Simulation summary

Au3 La4 Ru1 (space group No. 6) was studied in r²SCAN, where its second-order elastic constant C46 equals 5.8 GPa.
Within r2SCAN+rVV10 shifted to the HSE06 gap, Ag1 Cu1 Ga1 In1 Te4 (space group No. 82) is found to have a calculated offset of the absorption onset above the band gap of 0.08 eV, an optical absorption edge at 10 μm⁻¹ (direct transitions only) of 2.06 eV, an α at 589 nm (direct transitions only) of 11 per μm and a maximum theoretical PV efficiency for a 0.5-micrometer-thick absorber (direct absorption only) of 30.3 %.
Au4 Pt1 (space group No. 87) was studied in r²SCAN, where its optical absorption per unit volume of a small spherical particle in water between 400 and 700 nm equals 21 μm²/μm³ and its optical absorption per unit volume of a small spherical particle in water between 700 and 1350 nm equals 5.8 μm²/μm³.
Bi1 Cd1 Na1 O4 (space group No. 74) was studied in r²SCAN, where its hole effective mass along the b axis equals 1.2 m_0, its effective hole mass along the crystallographic c axis equals 12 m_0 and its effective mass of holes in the a direction equals 28 m_0.
Ba2Pt4CuAs3 (space group P-4m2) was studied in r²SCAN, where its V_zz at the Ba nucleus equals -2.30 ×10²¹ V/m², its η of the EFG at Ba equals 0.73, its Ba NQCC (absolute value) equals 13.1 MHz, its highest pure quadrupole resonance frequency of barium equals 7.12 MHz, its V_zz at the Cu nucleus equals 2.22 ×10²¹ V/m² and its η of the EFG at Cu equals 0.00.
Ir1 Pt3 Si4 Zr2 (space group No. 115) was studied in r²SCAN, where its V_zz at the Zr nucleus equals 4.05 ×10²¹ V/m², its η of the EFG at Zr equals 0.12, its Zr NQCC (absolute value) equals 17.2 MHz and its highest pure quadrupole resonance frequency of zirconium equals 5.16 MHz.
Ti2MoIr (space group P4/mmm) was studied in r²SCAN, where its reflectance (λ = 450 nm) equals 57 %, its reflectance (λ = 550 nm) equals 60 %, its reflectance (λ = 633 nm) equals 63 % and its reflectance (λ = 650 nm) equals 64 %.
CsEuP4O12 (space group P21/c) was studied in r²SCAN, where its density of states effective mass for electrons equals 17 m_0, its conduction-band effective DOS at room temperature equals 1.8e+21 cm^-3, its E(next same-spin CB) − E(lowest CB) equals 0.00 eV, its separation between E_c↑ and E_c↓ equals 3.79 eV, its m_h equals 27 m_0 and its valence-band density-of-states effective mass equals 7.7 m_0.
Within r2SCAN+rVV10, Be1 Cl6 Na4 (space group No. 9) is found to have a density of states effective mass for electrons of 0.45 m_0, a conduction-band effective DOS at room temperature of 7.6e+18 cm^-3, a CB1–CB2 separation of 1.05 eV, a m_h of 24 m_0, a valence-band density-of-states effective mass of 11 m_0 and an effective DOS N_v (T = 300 K) of 9.7e+20 cm^-3.
Ir2 Pd1 Zn6 (space group No. 162) was studied in r²SCAN, where its density of states at the Fermi level with spin-orbit coupling equals 0.28 per eV per atom.
Cl2 Cr1 F1 Ga1 (space group No. 123) was studied in r2SCAN+U, where its V_zz at the F nucleus equals 11.4 ×10²¹ V/m² and its η of the EFG at F equals 0.01.
Ba1 Bi2 Pd5 (space group No. 71) was studied in r²SCAN, where its mean imaginary part of the interband dielectric function from 800 to 2500 nm equals 31.
Within r²SCAN, Ca2 Ge3 Ni4 Sb1 (space group No. 115) is found to have an occupation n_3d per Ni atom of 8.9, a centre of gravity of the occupied Ni 3d states with respect to the Fermi energy of -2.04 eV, an occupation n_4s per Ge atom of 1.6, a centre of gravity of the occupied Ge 4s states with respect to the Fermi energy of -8.95 eV, an occupation n_4p per Ge atom of 3.3 and a centre of gravity of the occupied Ge 4p states with respect to the Fermi energy of -3.31 eV.
Ga2 Y3 Zn9 (space group No. 71) was studied in r²SCAN, where its plasma energy ħω_p equals 4.12 eV, its root-mean-square Fermi velocity equals 5.40 ×10⁵ m/s, its product of resistivity and mean free path equals 16.7 ×10⁻¹⁶ Ω m², its minimum plasma frequency equals 3.47 eV, its highest plasma frequency ω_p in any direction equals 4.67 eV and its resistivity × MFP along the best axis equals 13.5 ×10⁻¹⁶ Ω m².
Fe1 Ni2 Pt9 (space group No. 123) was studied in r²SCAN, where its V_zz at the Fe nucleus equals -0.36 ×10²¹ V/m², its η of the EFG at Fe equals 0.00, its V_zz at the Ni nucleus equals -2.79 ×10²¹ V/m², its η of the EFG at Ni equals 0.00, its Ni NQCC (absolute value) equals 10.9 MHz and its highest pure quadrupole resonance frequency of nickel equals 5.46 MHz.
Within r2SCAN+U, Cl1 I5 Np1 Rb2 (space group No. 107) is found to have a magnitude of m_s(Np) with SOC of 2.82 Bohr magnetons.